Calculated properties

## Al4PAs2Sb (I-4, tetragonal)
hybrid DFT (HSE06) results
computed band gap: 1.70 eV

## Sc4GaC2Bi (P-6m2, hexagonal), (11-20) slab, 8.4 Å thick
HISS results
density of states within about 0.2 eV of the Fermi level: 0.200 states/eV per atom